{"compound": "methyl-terminated OSG (SiCOH) with Me/Si ≈ 0.33 (Si30C10O55H30 cell)", "system": "reaction Si-O + H2S → Si-SH + H-O of one molecule with one Si-O bond, TS structure for a 1.62 Å scissile bond chosen as representative, where the attacked silicon has 4 O ligands and the leaving oxygen binds 2 Si at 137° to the bond", "method": "r2SCAN+rVV10", "remark": "the glass is a bond-switching model; the attacked bond doesn't fully break", "Si(attacked)–O(leaving) distance [angstrom]": 1.88, "Si–S distance (attacked atom to the molecule's S) [angstrom]": 2.49, "interatomic distance between the reacting molecule's S and the migrating H [angstrom]": 1.78, "interatomic distance between the departing O and the migrating H [angstrom]": 1.08}
{"compound": "amorphous Hf2Si2O5N2 network", "system": "reaction Si-O + NH3 → Si-NH2 + H-O of one molecule with one Si-O bond, at one 1.6 Å bond picked as typical, with the attacked Si bonded to 2 O and 2 N, and the leaving O to 1 Si and 2 Hf at angles of 94° and 154° to the bond, in the product", "method": "r2SCAN+rVV10", "remark": "a learned potential made the glass; other bonds change too", "Si(attacked)–O(leaving) distance [angstrom]": 3.72, "Si–N distance (attacked atom to the molecule's N) [angstrom]": 1.74, "interatomic distance between the reacting molecule's N and the migrating H [angstrom]": 3.30, "interatomic distance between the departing O and the migrating H [angstrom]": 1.00}
{"compound": "densified amorphous SiO2", "system": "reaction Si-O + NH3 → Si-NH2 + H-O of one molecule with one Si-O bond, at one 1.61 Å bond picked as typical, with the attacked Si bonded to 4 O, and the leaving O to 2 Si at an angle of 148° to the bond, with the molecule beside it, before it reacts", "method": "r2SCAN+rVV10", "remark": "the glass is a bond-switching model", "Si(attacked)–O(leaving) distance [angstrom]": 1.60, "Si–N distance (attacked atom to the molecule's N) [angstrom]": 3.13, "interatomic distance between the reacting molecule's N and the migrating H [angstrom]": 1.02, "interatomic distance between the departing O and the migrating H [angstrom]": 3.13}
{"compound": "amorphous SiO2 with one OH group to six Si (modelled as Si36O75H6)", "system": "reaction Si-O + HBr → Si-Br + H-O of one molecule with one Si-O bond, at one 1.61 Å bond picked for a low product, with the attacked Si bonded to 4 O, and the leaving O to 2 Si at an angle of 141° to the bond, with the molecule beside it, before it reacts", "method": "r2SCAN+rVV10", "remark": "the glass is a bond-switching model", "Si(attacked)–O(leaving) distance [angstrom]": 1.62, "Si–Br distance (attacked atom to the molecule's Br) [angstrom]": 3.76, "interatomic distance between the reacting molecule's Br and the migrating H [angstrom]": 1.43, "interatomic distance between the departing O and the migrating H [angstrom]": 2.28}
{"compound": "amorphous silicon oxycarbide with 9% C and no H (modelled as Si42C10O64)", "system": "reaction Si-O + H2S → Si-SH + H-O of one molecule with one Si-O bond, at one 1.68 Å bond picked for a low transition state, with the attacked Si bonded to 3 O and 1 C, and the leaving O to 2 Si at an angle of 125° to the bond, in the product", "method": "r2SCAN+rVV10", "remark": "the glass is a bond-switching model", "Si(attacked)–O(leaving) distance [angstrom]": 3.58, "Si–S distance (attacked atom to the molecule's S) [angstrom]": 2.16, "interatomic distance between the reacting molecule's S and the migrating H [angstrom]": 2.08, "interatomic distance between the departing O and the migrating H [angstrom]": 0.98}